Computed values

Compound & Space group & Case & Functional & Remark & Result \\
\hline
In₂SbSe & #123 & lattice fixed to that of In₂SbTe & r²SCAN & without LO-TO splitting & highest zone-center phonon 131 cm⁻¹ \\
CGaNbZr & #164 & - & GGA-PBEsol & - & formation energy -0.7 eV per atom \\